Calculated properties

## interstitial H in non-crystalline In-Si oxide of metal ratio In:Si = 14:1
DFT (r2SCAN) results
remark: a learned potential made the glass; not checked against measurements; in r2SCAN it would probably ionise first at some sites
standard deviation of the minimum single-jump activation energy across sites (H hopping among metals, charge -1): 0.30 eV

## hydroxylated m-HfO<sub>2</sub>(-111) with 2.3 terminal OH, 2.3 bridging OH and 2.3 H<sub>2</sub>O per nm², reaction O-H* + WF6 → O-WF5* + HF (first ligand exchange), 1.31 nm² surface cell
rev-vdW-DF2//r²SCAN+rVV10 results
remark: r2SCAN+rVV10 missed its lab check on barriers; a higher saddle may lie on the way; other bonds change too
effective barrier with desorption included (largest climb from any state to a later one along the reaction path): 1.17 eV

## β-Ga<sub>2</sub>O<sub>3</sub> [No. 12], (Si<sub>Ga</sub>–Zn<sub>Ga</sub>) defect complex, charge +1, spin 1/2, on the Ga site with 4 O at a mean 1.84 Å and the Ga site with 4 O at a mean 1.84 Å, about C1 symmetry, nucleus: O with 3 Ga at 1.87 to 2.01 Å, 2.4 Å from the atom with the most spin
PBEsol on HSE06 geometries results
¹⁷O Fermi contact term: -33.9 MHz
anisotropic ¹⁷O hyperfine coupling constant b (A∥ = a + 2b): -39.7 MHz
oxygen-17 quadrupole coupling constant (QCC): 1.22 MHz
N↑ − N↓ in the atom's Voronoi cell: 0.250 electrons

## V_O carrying 2 extra F atoms near the HfO<sub>2</sub>/Ge(001) heterointerface, in amorphous HfO<sub>2</sub>, 0.4 Å from interface 1, where the upper (001) face of Ge meets HfO<sub>2</sub>
HISS results
remark: one site in one model; includes a wider rearrangement of the stack; not checked against measurements
energy required to remove 2 F as free atoms, with the charge staying at 0: 10.24 eV
energy required to remove 2 F as free atoms, with the charge staying at -1: 10.43 eV
energy required to remove 2 F as free atoms, with the charge staying at -2: 10.40 eV
energy released on binding 2 free F atoms, E<sub>F</sub> = E<sub>VBM</sub> of Ge: 10.24 eV
binding energy of 2 F atoms with respect to free atoms, positive for bound, Fermi level at the middle of the Ge band gap: 10.24 eV
E<sub>bind</sub> (positive = bound) referenced to 2 F atoms in vacuum, E<sub>F</sub> = E<sub>C</sub> of Ge: 10.24 eV